DFT results

a-HfO2 (6.7 OH/nm²), reaction O-[C3H9Si]* + HfCp(OMe)3 → O-Hf(C5H5)(OMe)2* + [C3H9Si]OMe (HfCp(OMe)3 = (cyclopentadienyl)trimethoxohafnium) at a full inhibitor layer of (dimethylamino)trimethylsilane (bound by SiMe3(NMe2) + H* → SiC3H9* + C2H7N; 2.5 per nm²), 1.19 nm² cell, gas at 10 Pa by transition-state theory on optB88-vdW//r2SCAN+rVV10 (remark: not checked against measurements; from a constrained structure, not a true saddle; one patch of a glass that a learned potential made; the separated products may be too high; with estimated vibrations) => log10 of the net turnover frequency in s⁻¹ at 150 °C, neglecting competing reactions -10.0, log10 of the net turnover frequency in s⁻¹ at 250 °C, neglecting competing reactions -9.5, log10 of the net turnover frequency in s⁻¹ at 350 °C, neglecting competing reactions -9.1
amorphous SiO2 with 4.1 OH per nm², reaction O-H* + Ru(EtCp)2 → O-Ru(EtCp)* + EtCpH (Ru(EtCp)2 = bis(ethylcyclopentadienyl)ruthenium) at a full inhibitor layer of (dimethylamino)dimethyl(3,3,3-trifluoropropyl)silane (bound by SiMe2(C2H4CF3)(NMe2) + H* → SiC5H10F3* + C2H7N; 2.1 per nm²), less one molecule per cell,, 1.45 nm² cell, gas at 10 Pa by transition-state theory on r2SCAN+rVV10 (remark: not checked against measurements; one patch of a glass that a learned potential made; the slab has a lower form; with estimated vibrations) => kB T² d ln k_des/dT for the gaseous product at 250 °C 1.36 eV, log10 of the frequency factor for desorption of the gaseous product in s⁻¹ at 250 °C 20.5, log10 k in s⁻¹ for the product desorption step at 250 °C 7.4
clean tungsten (110) surface, reaction MoO2(acac)2 → MoO(acac)2* + O* (MoO2(acac)2 = bis(acetylacetonato)dioxomolybdenum) at a full inhibitor layer of butanethiol (bound by BuSH → C4H9S* + ½ H2; 6.1 per nm²), less one molecule per cell,, 1.48 nm² cell, gas at 10 Pa by transition-state theory on rev-vdW-DF2//r2SCAN+rVV10 (remark: not checked against measurements; from a constrained structure, not a true saddle; the inhibitors move aside, over an unknown barrier; the product can fall back, so it assumes a further step that takes 1 s; the reference layer relaxed to a lower form; the top may be a constrained point on the way into the layer; with estimated vibrations) => log10 of the net turnover frequency in s⁻¹ at 150 °C, neglecting competing reactions -39.0, log10 of the net turnover frequency in s⁻¹ at 250 °C, neglecting competing reactions -35.3, log10 of the net turnover frequency in s⁻¹ at 350 °C, neglecting competing reactions -32.7
TiN(100) (clean surface), reaction Ru(EtCp)(NC4H4) → C11H12NRu* + H* (by C-H scission, on the surface's metal atoms; Ru(EtCp)(NC4H4) = (ethylcyclopentadienyl)(pyrrolyl)ruthenium) at a full inhibitor layer of butanethiol (bound by BuSH → C4H9S* + ½ H2; 5.6 per nm²), 1.78 nm² cell, gas at 10 Pa by transition-state theory on r2SCAN+rVV10 (remark: not checked against measurements; a structure isn't fully relaxed; from a constrained structure, not a true saddle; its electronic state is in doubt; the final products' energy is unknown; the inhibitors move aside, over an unknown barrier; the reference layer relaxed to a lower form; with estimated vibrations) => log10 of the net turnover frequency in s⁻¹ at 150 °C, neglecting competing reactions -70.0, log10 of the net turnover frequency in s⁻¹ at 250 °C, neglecting competing reactions -56.8, log10 of the net turnover frequency in s⁻¹ at 350 °C, neglecting competing reactions -47.8
bare Ru(0001), bis(cyclopentadienyl)dimethylhafnium adsorbed on a full inhibitor layer of (dimethylamino)trimethylsilane (bound by SiMe3(NMe2) → SiC5H14N* + ½ H2; 1.9 per nm²), 1.57 nm² cell by optB88-vdW//r2SCAN+rVV10 (remark: not checked against measurements) => molecular adsorption energy (negative if bound) -0.76 eV
bare Cu(111), reaction [C6H6O3P]* + HfCl4 → Cl* + [C6H6O3P]HfCl3* at a full inhibitor layer of phenylphosphonic acid (bound by PhPO3H2 → PC6H6O3* + ½ H2; 4.7 per nm²), 1.48 nm² cell by rev-vdW-DF2//r2SCAN+rVV10 (remark: not checked against measurements; includes a rearrangement of the surface) => ΔEr for forming the adsorbed products from the non-interacting reactants 0.62 eV